Task: estimate the r2SCAN meta-GGA result for an O atom (bonded to 1 Ga and 2 Zn; 3.72 Å from the defect) at an O vacancy holding one H (charge -1; as H on metal; the missing O was bonded to 3 In and 1 Ga; nearest metals Zn at 1.4 Å, In at 1.8 Å, In at 2.3 Å, Ga at 3.0 Å and Ga at 3.5 Å) in amorphous InGaZnO4 of low density (5.53 g/cm³) (remark: such values missed their lab check; a learned potential made the glass; metals trap two of the electrons, and in HSE06 such forms are almost never as stable as charge +1; includes a lasting rearrangement of the glass).
Answer: ¹⁷O C_Q 5.34 MHz and electric-field-gradient (EFG) asymmetry η 0.31

Task: estimate the transition-state theory on r2SCAN+rVV10 result for the reaction O-H* + MoO2Cl2 → O-MoO2Cl* + HCl at a full inhibitor layer of acetylacetone (enol) (bound by Hacac + OH* → C5H7O2* + H2O; 3.3 per nm²), less one molecule per cell, on amorphous HfO2 surface bearing 6.7 OH groups per nm² (1.19 nm² slab cell, gas phase at 10 Pa) (remark: not checked against measurements; from a constrained structure, not a true saddle; one patch of a glass that a learned potential made; the products lie above the transition state; with estimated vibrations).
Answer: Arrhenius activation energy of the reaction from the adsorbed state at 400 °C 0.40 eV, log10 of the prefactor of the reaction from the adsorbed state in s⁻¹ at 400 °C 13.2, common logarithm of the forward reaction rate coefficient (per second, from the adsorbed state) at 400 °C 10.2 and log10 of the reactive sticking probability at 400 °C -0.1

Q: What does optB88-vdW//r2SCAN+rVV10 give for (1-ethyl-1,4-cyclohexadiene)(ethylbenzene)ruthenium adsorbed on a full inhibitor layer of butanethiol (bound by BuSH → C4H9S* + ½ H2; 5.7 per nm²), less one molecule per cell, on Ru(0001) (clean surface) (in-plane cell area 1.57 nm²) (remark: not checked against measurements)?
A: The molecular adsorption energy, E(surface + molecule) − E(surface) − E(molecule) is -1.06 eV.

Task: estimate the r2SCAN meta-GGA result for V_O in an Mo(110)/a-SiO2/Mo(110) stack with 1.8 extra O atoms per nm² (in amorphous SiO2, 3.6 Å from the outermost electrode layer at interface 1, site with 2 Si nearest neighbours, areal density 8.9×10¹³ cm⁻²) (remark: one site in one model).
Answer: electron transfer to the electrode from the defect (QTAIM/Bader), number of electrons 0.00 and shortest Si···Si distance across the vacancy site 2.59 Å

Q: What does r2SCAN+rVV10 give for the reaction Si-O + H2O → Si-OH + H-O of one molecule with one Si-O bond in a-SiO2 after densification (at one Si–O–Si linkage of 123°, 1.64 Å breaking bond selected for a low-energy final state, target Si bonded to 4 O, leaving O to 2 Si) (remark: barely checked against measurements; the glass is a bond-switching model; probably about 0.2 eV too low, to judge by coupled cluster on molecules)?
A: The transition-state energy relative to the gas-phase molecule and pristine glass is 0.84 eV and the energy barrier relative to the most stable pre-reaction complex at the bond is 0.93 eV.

Q: What does rev-vdW-DF2 give for the band of the rock of BH2 bonded to Ge and Si (one mode per cell) at the reacting site after the step BH3(g) → BH2* + H* (at the two atoms of one dimer (bare Si and bare Ge)) on otherwise H-terminated Si(001)-2×1 (2.4 nm² per periodic cell) (remark: not checked against measurements; the product may have lower forms)?
A: The integrated IR absorption intensity per cell, polarised along the surface normal is 0.0 km/mol.

Task: estimate the rev-vdW-DF2 result for the O-transfer step from adsorbed CH2CO to the Mo(110) surface, CH2CO* → CH2C* + O* (remark: not checked against measurements).
Answer: energy change of the surface reaction, each species adsorbed on its own -1.58 eV

Task: estimate the DFT (PBEsol) result for a single Mo adatom on TiN(111), with a full layer of O in the places of the next N, and H on one O in three (prior to any reaction with the substrate) (remark: the same calculation in r2SCAN+rVV10 missed its lab check; rests on an intact structure that is metastable against reacting with the surface; an idealized termination).
Answer: energy required to remove the adatom from the surface to vacuum as a free atom 2.57 eV

Task: estimate the harmonic transition-state theory on r2SCAN+rVV10//rev-vdW-DF2 result for the reaction Ir(CH2CHCHCH2)(Cp)* + H* → Ir(CH2CHCHCH2)* + CpH* on Ir(111) (remark: the same calculation in rev-vdW-DF2 missed its lab check on barriers; the path may rise further; only an estimate, as no saddle converged).
Answer: log10 of the forward rate constant in s⁻¹ at 200 °C, per site at unit coverages 2.9, log10 of the forward rate constant in s⁻¹ at 300 °C, per site at unit coverages 4.8, log10 of the forward rate constant in s⁻¹ at 400 °C, per site at unit coverages 6.1 and log10 of the backward rate constant in site⁻¹ s⁻¹ at 300 °C and unit coverages -18.0

Q: What does RPBE on r2SCAN+rVV10 geometries give for one Cr adatom on freestanding monolayer h-BN with a single V_B, in-plane lattice expanded by 2% biaxially (remark: not checked against measurements)?
A: The activation energy for penetration of the sheet from the site where it lands is 1.25 eV.